pristine Mo(110), full inhibitor layer of butyl(dimethylamino)dimethylsilane (bound by SiMe2(nBu)(NMe2) → SiC8H20N* + ½ H2), in-plane cell area 1.54 nm², areal density of 2.0 molecules/nm² by RPBE//r2SCAN+rVV10 (remark: r2SCAN+rVV10 missed its lab check on layers' densities and losses) => mean ΔE_rxn per molecule 1.03 eV, reaction energy of putting back the most weakly held molecule 1.70 eV
amorphous HfO2 with 6.7 OH per nm², full inhibitor layer of iodoethane (bound by EtI → C2H5* + I*), 1.19 nm² cell, 1.7 molecules per nm² by ωB97M-V//r2SCAN+rVV10 (remark: r2SCAN+rVV10 missed its lab check on layers' densities and losses; one patch of a glass that a learned potential made) => mean ΔE_rxn per molecule -1.41 eV, reaction energy of putting back the most weakly held molecule -1.46 eV
amorphous Al2O3 film surface with an areal OH density of 7.2/nm², full inhibitor layer of 1-hexyne (bound by BuCCH + H* → C6H11*), in-plane cell area 1.11 nm², areal density of 3.6 molecules/nm² by rev-vdW-DF2//r2SCAN+rVV10 (remark: r2SCAN+rVV10 missed its lab check on layers' densities and losses; one patch of a glass that a learned potential made; sensitive to the site; the slab has a lower form; this layer may not form) => mean ΔE_rxn per molecule -1.84 eV, reaction energy of putting back the most weakly held molecule -1.72 eV
bare Ru(0001), full inhibitor layer of butylamine (bound by BuNH2 → C4H10N* + ½ H2), 1.57 nm² cell, 2.5 molecules per nm² by r2SCAN+rVV10 (remark: this method missed its lab check on layers' densities and losses) => mean ΔE_rxn per molecule -1.12 eV, reaction energy of putting back the most weakly held molecule -0.84 eV
clean TiN(100) surface, full inhibitor layer of butanethiol (bound by BuSH → C4H9S* + ½ H2), in-plane cell area 1.78 nm², areal density of 5.6 molecules/nm² by RPBE//r2SCAN+rVV10 (remark: r2SCAN+rVV10 missed its lab check on layers' densities and losses; its electronic state is in doubt) => mean ΔE_rxn per molecule 0.09 eV, reaction energy of putting back the most weakly held molecule 1.21 eV
pristine Cu(111), full inhibitor layer of chlorotrimethylsilane (bound by SiMe3Cl → SiC3H9* + Cl*), in-plane cell area 1.48 nm², areal density of 2.0 molecules/nm² by optB88-vdW//r2SCAN+rVV10 (remark: r2SCAN+rVV10 missed its lab check on layers' densities and losses; this layer may not form) => mean ΔE_rxn per molecule -0.73 eV, reaction energy of putting back the most weakly held molecule -0.89 eV
native oxide of molybdenum, modeled as amorphous MoO3 with 4.1 OH per nm², full inhibitor layer of trimethoxy(propyl)silane (bound by Si(nPr)(OMe)3 → SiC5H13O2* + CH3O*), in-plane cell area 1.46 nm², areal density of 1.4 molecules/nm² by r2SCAN+rVV10 (remark: this method missed its lab check on layers' densities and losses; not fully relaxed; one patch of a glass that a learned potential made; the reference surface relaxed to a lower form) => mean ΔE_rxn per molecule -1.12 eV, reaction energy of putting back the most weakly held molecule -1.35 eV
hydroxylated wurtzite ZnO(0001), with 5.6 bridging OH per nm², full inhibitor layer of butanethiol (bound by BuSH + OH* → C4H9S* + H2O), 1.44 nm² cell, 5.5 molecules per nm² by rev-vdW-DF2//r2SCAN+rVV10 (remark: r2SCAN+rVV10 missed its lab check on layers' densities and losses) => mean ΔE_rxn per molecule -0.84 eV, reaction energy of putting back the most weakly held molecule -0.84 eV
bare W(110), full inhibitor layer of 3-hexyne (bound by hexyne → C6H9* + ½ H2), 1.48 nm² cell, 3.4 molecules per nm² by optB88-vdW//r2SCAN+rVV10 (remark: r2SCAN+rVV10 missed its lab check on layers' densities and losses) => mean ΔE_rxn per molecule -3.32 eV, reaction energy of putting back the most weakly held molecule -2.53 eV
H-terminated Si(100)-(2×1), one H per surface dimer atom, full inhibitor layer of acetylacetone (enol) (bound by Hacac + H* → C5H7O2* + H2), in-plane cell area 1.18 nm², areal density of 3.4 molecules/nm² by HSE06-D3(BJ)//r2SCAN+rVV10 (remark: r2SCAN+rVV10 missed its lab check on layers' densities and losses; this layer may not form) => mean ΔE_rxn per molecule -0.25 eV, reaction energy of putting back the most weakly held molecule -0.14 eV
amorphous SiO2 film surface with an areal OH density of 4.1/nm², full inhibitor layer of phenylphosphonic acid (bound by PhPO3H2 + OH* → PC6H6O3* + H2O), in-plane cell area 1.45 nm², areal density of 3.4 molecules/nm² by HSE06-D3(BJ)//r2SCAN+rVV10 (remark: r2SCAN+rVV10 missed its lab check on layers' densities and losses; one patch of a glass that a learned potential made; the slab has a lower form) => mean ΔE_rxn per molecule -0.91 eV, reaction energy of putting back the most weakly held molecule -0.57 eV
native oxide of tungsten, modeled as amorphous WO3 with 4.1 OH per nm², full inhibitor layer of bis(dimethylamino)dimethylsilane (bound by SiMe2(NMe2)2 + 2 H* → SiC4H13N* + C2H7N), in-plane cell area 1.46 nm², areal density of 2.0 molecules/nm² by optB88-vdW//r2SCAN+rVV10 (remark: r2SCAN+rVV10 missed its lab check on layers' densities and losses; one patch of a glass that a learned potential made; the first product reacted further) => mean ΔE_rxn per molecule -1.45 eV, reaction energy of putting back the most weakly held molecule -0.91 eV
bare Pt(111), full inhibitor layer of (dimethylamino)trimethylsilane (bound by SiMe3(NMe2) → SiC5H14N* + ½ H2), 1.67 nm² cell, 1.8 molecules per nm² by RPBE//r2SCAN+rVV10 (remark: r2SCAN+rVV10 missed its lab check on layers' densities and losses) => mean ΔE_rxn per molecule 0.96 eV, reaction energy of putting back the most weakly held molecule 1.21 eV
clean C54-TiSi2(001), full inhibitor layer of butanethiol (bound by BuSH → C4H9S* + H*), in-plane cell area 1.57 nm², areal density of 5.1 molecules/nm² by rev-vdW-DF2//r2SCAN+rVV10 (remark: r2SCAN+rVV10 missed its lab check on layers' densities and losses; the slab has a lower form) => mean ΔE_rxn per molecule -1.82 eV, reaction energy of putting back the most weakly held molecule -1.34 eV
clean TiC(100) surface, full inhibitor layer of butanethiol (bound by BuSH → C4H9S* + H*), in-plane cell area 1.21 nm², areal density of 2.5 molecules/nm² by optB88-vdW//r2SCAN+rVV10 (remark: r2SCAN+rVV10 missed its lab check on layers' densities and losses) => mean ΔE_rxn per molecule -1.35 eV, reaction energy of putting back the most weakly held molecule -1.20 eV
a-Si3N4 with 4.3 NH2/nm² and 4.3 NH/nm², full inhibitor layer of (3-aminopropyl)triethoxysilane (bound by APTES → SiC9H22NO3* + H*, opening a bond of the surface), in-plane cell area 1.16 nm², areal density of 1.7 molecules/nm² by r2SCAN+rVV10 (remark: this method missed its lab check on layers' densities and losses; one patch of a glass that a learned potential made; sensitive to the site; the slab has a lower form; this layer may not form) => mean ΔE_rxn per molecule -1.72 eV, reaction energy of putting back the most weakly held molecule -2.07 eV
hydroxylated monoclinic ZrO2(-111), with 4.5 bridging OH per nm², full inhibitor layer of trimethoxy(propyl)silane (bound by Si(nPr)(OMe)3 + H* → SiC5H13O2* + CH4O), 1.33 nm² cell, 2.3 molecules per nm² by ωB97M-V//r2SCAN+rVV10 (remark: r2SCAN+rVV10 missed its lab check on layers' densities and losses; sensitive to the site) => mean ΔE_rxn per molecule -1.96 eV, reaction energy of putting back the most weakly held molecule -2.12 eV
amorphous Ta2O5 film surface with an areal OH density of 4.7/nm², full inhibitor layer of butylphosphonic acid (bound by BuPO3H2 + OH* → PC4H10O3* + H2O), in-plane cell area 1.27 nm², areal density of 4.7 molecules/nm² by HSE06-D3(BJ)//r2SCAN+rVV10 (remark: r2SCAN+rVV10 missed its lab check on layers' densities and losses; one patch of a glass that a learned potential made; sensitive to the site; the slab has a lower form) => mean ΔE_rxn per molecule -1.33 eV, reaction energy of putting back the most weakly held molecule -1.08 eV
amorphous TiO2 film surface with an areal OH density of 4.1/nm², full inhibitor layer of butanethiol (bound by BuSH + OH* → C4H9S* + H2O), in-plane cell area 1.46 nm², areal density of 2.7 molecules/nm² by ωB97M-V//r2SCAN+rVV10 (remark: r2SCAN+rVV10 missed its lab check on layers' densities and losses; one patch of a glass that a learned potential made; the full layer is unfavourable at 200 °C and 100 Pa) => mean ΔE_rxn per molecule 0.07 eV, reaction energy of putting back the most weakly held molecule 0.18 eV